DFT results

MoAs (I4₁md, tetragonal), (001) in-plane biaxial strain of -1% by PET-OMAD-S (machine-learned potential) -> average volume per atom 15.7 Å3/atom
Ir₃VO₈ (Cmmm, orthorhombic) by DFT-PBE -> average volume per atom 10.8 Å3/atom
AgSbAsI (Pmc2₁, orthorhombic) by DFT-PBE -> average volume per atom 30.7 Å3/atom
CsOs2O6 (Fd-3m) by SevenNet-0 (machine-learned potential) -> average volume per atom 15.1 Å3/atom